[r2SCAN meta-GGA] Co2NiAl [P4/mmm], -1% uniaxial strain along [110]: lowest optical phonon at the zone centre (negative if imaginary) = 182.8 cm⁻¹
[PET-OMAD-S (machine-learned potential)] NbW2C2N [Amm2]: lowest optical phonon at the zone centre (negative if imaginary) = 191.8 cm⁻¹